With GGA-PBEsol, we obtain for tantalum phosphide(11-20) [P-6m2] (slab thickness = 9.9 Å) a surface energy of 2.9 J m-2.